compound	space group	system	method	remark	result
amorphous InGaZnO$_4$ quenched at 3 K/ps	-	Zn atom (bonded to 4 O; 2.96 Å from the defect) at an O vacancy holding one H (charge +1; as H on metal; the missing O was bonded to 3 Ga; nearest metals Ga at 1.6 Å, Ga at 2.1 Å, Ga at 2.7 Å, Ga at 2.8 Å and In at 3.3 Å)	r2SCAN	such values missed their lab check; a learned potential made the glass; includes a lasting rearrangement of the glass	⁶⁷Zn quadrupole coupling constant (C_Q) 13.7 MHz; quadrupolar asymmetry 0.40
Al$_2$Au	Fm$\bar{3}$m, no. 225	fluorite structure, uniaxial tension along [100], all other stress components relaxed	PBEsol	the same calculation in r2SCAN missed its lab check; in r2SCAN an instability sets in before the peak	tensile σ$_{ideal}$ (first true-stress peak) 20.2 GPa
OH-terminated amorphous SiO$_2$ (4.1 OH nm⁻²)	-	reaction [C2H5O]* + MoOCl4 → Cl* + [C2H5O]MoOCl3 at a full inhibitor layer of ethanol (bound by EtOH + OH* → C2H5O* + H2O; 3.4 per nm²), slab cell with a surface area of 1.45 nm²	r2SCAN+rVV10	not checked against measurements; an unconfirmed saddle; one patch of a glass that a learned potential made; the slab has a lower form	energy of the transition state with respect to the separated reactants 0.50 eV; activation barrier relative to the adsorbed state 1.14 eV
HF-assisted H$_2$O$_2$ oxidation of the Si-Si bond of the Si model cluster SiH$_2$(SiH$_3$)-SiH$_3$ in aqueous solution	-	one-step oxidation mechanism, with 3 additional explicit waters, etchant as a preformed complex at 1 M	r2SCAN-D4/SMD//B3LYP-D4	this method missed its lab check	Gibbs free energy of the reactant complex relative to the separated reactants at 25 °C 29.2 kJ/mol; Gibbs energy of the transition state relative to the separated reactants (2 Si-O bonds form, Si-Si breaks, O-O breaks and 2 H transfers, 25 °C) 80.7 kJ/mol; Gibbs free energy of the product complex relative to the separated reactants at 25 °C -455.2 kJ/mol
ZrCl4 adsorbed on β-Si3N4(0001) with 6.0 NH2 and 6.0 NH per nm²	-	coverage 0.67 per nm², intact	RPA+rSE@PBEsol//r2SCAN+rVV10	not checked against measurements	E$_{ad}$ (negative values indicate attraction to the surface) -1.35 eV
Mo(110) surface with a 1/2 ML (2×1) oxygen overlayer in threefold sites	-	F atom (in C2F3O2; bonded to C; one of 3 alike) of reacted CF3COOH (split into C2F3O2 (on Mo) and H (on Mo)), coverage 0.89 × 10¹⁴ cm⁻²	r2SCAN ΔSCF on r2SCAN+rVV10 geometries	its lab check passed, but had no case like this; other products may be lower	F 1s XPS peak position on a Fermi-referenced binding-energy scale calibrated with one measured line 688.06 eV
gas-phase dissociative electron attachment e⁻ + RuMe4 → RuMe3 + CH3⁻	-	-	B2GP-PLYP-D3(BJ)//ωB97X-D3(BJ)	not checked against measurements	thermochemical reaction threshold ΔE(0 K) 2.76 eV
polar orthorhombic (Pca21) ZrO2 with Al on 6.25% of the cation sites, compensating vacancies on 1.56% of the O sites and uncompensated vacancies on 1.56% of the O sites	-	stress-free, one quasi-random Zr30Al2O62 cell, uniform polarization reversal with the polar and spacer layers swapping roles	HSE06 on r2SCAN+rVV10 geometries	-	calculated E$_{gap}$ (at the transition state) 1.82 eV
2H-stacked MoTe$_2$ (P63/mmc) in which tantalum substitutes for 3.12% of the molybdenum atoms (impurity density 4.1×10²⁰ cm⁻³)	-	layered bulk, neutral dopants in a periodic supercell, undoped r2SCAN+rVV10 lattice parameters, without SOC	TASK on r2SCAN+rVV10 geometries	the same calculation in HSE06 missed its lab check	hole optical effective mass along c from the rigid bands of the pristine host at equal carrier density 1.79 m_e; optical effective mass perpendicular to the c axis of the undoped host in the rigid-band approximation at the same hole concentration 0.926 m_e
CsCl-type AlRu	-	structure optimized with r2SCAN	r2SCAN + SOC	-	ρ₀λ product (constant mean free path approximation) 5.71 ×10⁻¹⁶ Ω m²
the reaction Ir(CH2CHCH2)3* + O* → Ir(CH2CHCH2)2* + CH2CH(CH2)O* on Ir(111)	-	-	rev-vdW-DF2	this method puts whole depositions too far uphill	reaction energy relative to isolated adsorbed species, without coadsorbate interactions -2.77 eV
freestanding ZrO$_2$ membrane with (001) faces and 3 cation layers, derived from the polar oIII polymorph (Pca2_1)	-	polar c axis, 1 O²⁻ moved from the negative face to the positive face per 1×2 surface supercell of 53 Å²	r2SCAN+rVV10	not checked against measurements; it may have no barrier to the lower form; only metastable	in-plane surface stress τ in the direction of the 5.06 Å cell vector (positive in tension) -0.32 N/m; tension-positive surface stress at right angles to the cell's 5.06 Å side 0.82 N/m; magnitude of the surface shear stress along the 5.06 Å cell edge 0.36 N/m
elementary step BH$_2$Cl* + * → BHCl* + H* on Ni(111)	-	-	harmonic transition-state theory on RPBE//rev-vdW-DF2	-	log10(k$_1$/s⁻¹), forward step, T = 200 °C 13.0; log10(k$_1$/s⁻¹), forward step, T = 300 °C 13.1; log10(k$_1$/s⁻¹), forward step, T = 400 °C 13.1; log10 of the backward rate constant in site⁻¹ s⁻¹ at 300 °C and unit coverages 8.8; log10 of the reactive sticking probability at 300 °C 0.0
monoclinic HfO$_2$($\bar{1}$11) ALD starting surface with 2.3 terminal hydroxyls and 2.3 bridging hydroxyls (OH) per nm²	-	reaction OH* + EtSH → SEt* + H2O (surface group's replacement), lateral cell area of 1.31 nm²	ωB97M-V//r2SCAN+rVV10	not checked against measurements; the barrier may be largely the molecule's release from another site	E$_a$ from the adsorbed state 0.46 eV; E$_{TS}$ − E(separated reactants) -0.64 eV; reverse barrier from the adsorbed products 0.37 eV; overall reaction barrier, maximum energy rise from any state to a subsequent state, including product desorption 1.16 eV
the reaction Hacac* → acac* + H* on Ni/Si-terminated NiSi(111)	-	Hacac: acetylacetone (enol), acac: acetylacetonate	harmonic transition-state theory on optB88-vdW//rev-vdW-DF2	the same calculation in rev-vdW-DF2 missed its lab check on barriers	log10(k$_1$/s⁻¹), forward step, T = 200 °C 12.1; log10(k$_1$/s⁻¹), forward step, T = 300 °C 12.4; log10(k$_1$/s⁻¹), forward step, T = 400 °C 12.6; log10 of the backward rate constant in site⁻¹ s⁻¹ at 300 °C and unit coverages 0.8; log10 of the reactive sticking probability at 300 °C 0.0
Hf(NMe2)4 adsorbed on diamond(100)-(2×1), with one H on each dimer atom	-	adsorbed as the whole molecule, 0.99 per square nanometre	r2SCAN+rVV10	-	closest nonbonded H···H contact between adsorbate and surface 2.15 Å; largest Δd(Hf-N) on adsorption 0.011 Å